DFT results

| Compound | Space group | System | Functional | Remark | Result |
|---|---|---|---|---|---|
| 4H-Ge | P63/mmc | interstitial H | HSE06 | - | ε(+/-) − E$_{v}$ 0.27 eV; E$_{c}$ − ε(+/-) 0.30 eV |
| IGZO | R3m | boron interstitial, in the growth limit that most favours this defect | r2SCAN with HSE06 band edges | further charges may be stable | formation energy at the VBM for charge state +3 -5.28 eV |
| YPt$_{2}$Zn | R-3m | - | r2SCAN | - | zz component of the Pt electric-field-gradient tensor in its principal axis system 17.3 ×10²¹ V/m²; EFG asymmetry parameter η at the Pt site 0.00 |
| La$_{2}$PtAuZn$_{4}$ | Amm2 | - | r2SCAN | - | zz component of the Pt electric-field-gradient tensor in its principal axis system 37.0 ×10²¹ V/m²; EFG asymmetry parameter η at the Pt site 0.06; zz component of the Au electric-field-gradient tensor in its principal axis system 31.4 ×10²¹ V/m²; EFG asymmetry parameter η at the Au site 0.25; Au quadrupolar coupling magnitude 416 MHz; highest-frequency Au NQR line 210 MHz |
| CaSb$_{4}$Te$_{7}$ | P-3m1 | holes | HSE06 + spin-orbit coupling | - | thermoelectric power at 600 K and a carrier density of 1e+18 cm⁻³ 78 μV/K |
| K$_{2}$CrHf$_{2}$Se$_{6}$ | C2/m | - | r2SCAN+rVV10 shifted to the HSE06 gap | - | refractive index at a wavelength of 589 nm 1.95 |
| Ge4As2Te7 | R-3m | electrons | r2SCAN + spin-orbit coupling | The undoped crystal's own electrons and holes change the coefficient by 10 μV/K or more up to 10¹⁹ per cm³ at 300 K, up to 10²⁰ at 600 K and up to 10²⁰ at 900 K, and the second set's often at heavier doping and lower temperature too. Those values, of which some even have their sign reversed, hang on the gap, and on giving electrons and holes the same relaxation time. r2SCAN can close a real gap | thermoelectric power at 300 K and a carrier density of 1e+18 cm⁻³ 18 μV/K |
| Zn$_{4}$B$_{6}$O$_{12}$Se | I-43m | holes | HSE06 + spin-orbit coupling | - | thermoelectric power at 600 K and a carrier density of 1e+18 cm⁻³ 819 μV/K; thermoelectric power at 600 K and a carrier density of 1e+19 cm⁻³ 621 μV/K; thermoelectric power at 600 K and a carrier density of 1e+20 cm⁻³ 423 μV/K; thermoelectric power at 600 K and a carrier density of 1e+21 cm⁻³ 228 μV/K |
| YVFe10Co | Imm2 | - | r2SCAN + spin-orbit coupling | - | MCA constant 0.62 MJ/m³; magnetocrystalline anisotropy energy 0.055 meV per magnetic atom; anisotropy field 0.94 T; magnetic hardness parameter κ 0.53; theoretical maximum energy product 538 kJ/m³ |
| La$_{2}$Co$_{2}$Sn | C2/c | - | r2SCAN + spin-orbit coupling | - | orbital moment of La with magnetisation in the [1 0 0.59] direction -0.009 μ_B; orbital moment of Co with magnetisation in the [1 0 0.59] direction 0.098 μ_B |
| Fm-3m Au(100) on P63mc MoN(10-10) | - | - | r2SCAN+rVV10 | the work of separation and contact potential missed their lab checks | contact potential difference Φ(film) − Φ(substrate) 0.32 eV |
| MoCr$_{2}$Si$_{6}$ | C222 | electrons | HSE06 + spin-orbit coupling | - | thermoelectric power at 900 K and a carrier density of 1e+18 cm⁻³ -536 μV/K; thermoelectric power at 900 K and a carrier density of 1e+19 cm⁻³ -565 μV/K; thermoelectric power at 900 K and a carrier density of 1e+20 cm⁻³ -373 μV/K; thermoelectric power at 900 K and a carrier density of 1e+21 cm⁻³ -199 μV/K |